Zr-Mn-Rh compound ZrMnRh₂ in P4/mmm by DFT (PBEsol) => magnetization M 0.00 μ_B/atom
YNi3 in R-3m by DFT-LDA => magnetization M 0.04 μ_B/atom [expt.: saturation moment per atom = 0.03 μB (magnetic measurement)]
lithium cerium antimonide Li₃CeSb₂ in P3̄m1, +3.6% shear, axes [112̄0] and [11̄00] by DFT (PBEsol) => magnetization M 0.16 μ_B/atom
strontium rhodium iron germanide Sr₂RhFeGe₂ in P4̄m2, same cell size and shape as Sr₂RhFeSi₂ by r2SCAN meta-GGA => magnetization M 0.38 μ_B/atom
Cl₁₂ReTe₂ in P1̄, [001] axis strained uniaxially by +1.2% by B1WC => magnetization M 0.20 μ_B/atom
Mn-Pt-Ni compound MnPt₃Ni₁₂ in P4/mmm by HISS (remark: doubtful: the run may have ended in a false, metastable or unconverged electronic or spin state) => magnetization M 0.90 μ_B/atom
cesium nickel fluoride Cs₂NiF₄ in I4/mmm by OFR2 => magnetization M 0.00 μ_B/atom
MgTiFe4 in F-43m, +1% uniaxial strain along [111] by SCAN+rVV10 (remark: doubtful) => magnetization M 1.10 μ_B/atom
ZrCrSi4C6 in Pmm2, -3% uniaxial strain along [001] by DFT (PBEsol) => magnetization M 0.06 μ_B/atom
Co-Ni-Al compound CoNi₅Al in I4mm, same cell size and shape as CoCu₅Al by r2SCAN meta-GGA => magnetization M 0.67 μ_B/atom
Mn-Pt compound MnPt₇ in I4/mmm, [001] axis strained uniaxially by +2.25% by r2SCAN meta-GGA => magnetization M 0.00 μ_B/atom
Fe4O5 in Cmcm by OFR2 (remark: not the ground state) => magnetization M 1.99 μ_B/atom
HoFe3Au2 in P6/mmm, on the lattice of HoFe3Cu2 by r2SCAN meta-GGA => magnetization M 1.95 μ_B/atom
BaCr2O5 in Pmmn, +4.5% uniaxial strain along [001], other dimensions held by r2SCAN+rVV10 => magnetization M 0.00 μ_B/atom
CeSF (cerium fluorosulfide) in P4/nmm, (001) plane strained biaxially by +0.75% by r2SCAN meta-GGA => magnetization M 0.33 μ_B/atom
indium lead iron chloride In₂PbFeCl₆ in R3̄, under uniaxial strain of -2.4% in the [112̄0] direction, other dimensions fixed by DFT (PBEsol) => magnetization M 0.40 μ_B/atom